Simulation summary

Compound	System	Method	Remark	Valence band offset (SnS2's edge minus the polar layer's) [eV]	Valence band edge of SnS2 relative to the vacuum below the polar layer [eV]	Conduction band offset (SnS2's edge minus the polar layer's) [eV]	Conduction band edge of SnS2 relative to the vacuum below the polar layer [eV]
SnS2/Al2Se3 heterobilayer with polar α-In2Se3-type Al2Se3	1×1 on 1×1 cells, the polar layer strained to fit, the polar layer's dipole away from SnS2, which lies on its sixfold side	HSE06 on r2SCAN+rVV10 geometries	not checked against measurements	-0.495	-5.349	-0.268	-2.895